{"formula": "CaMg₄Au₂ (001) surface", "sg": "P4₂/mnm, no. 136", "case": "6.7 Å thick film", "xc": "DFT-PBEsol", "surface energy σ [J/m2]": 0.96}
{"formula": "MgIr₄ (110) surface", "sg": "I4/m, no. 87", "case": "8.6 Å thick film", "xc": "DFT-r2SCAN", "surface energy σ [J/m2]": 3.17}
{"formula": "AlBAs₂ (112̄0) surface", "sg": "R3m, no. 160", "case": "7.3 Å thick film", "xc": "PET-MAD-S 1.6 (machine-learned potential)", "surface energy σ [J/m2]": 0.70}
{"formula": "Ti₃Al (100) surface", "sg": "I4/mmm, no. 139", "case": "3.9 Å thick film", "xc": "EAM (force field)", "surface energy σ [J/m2]": 1.35}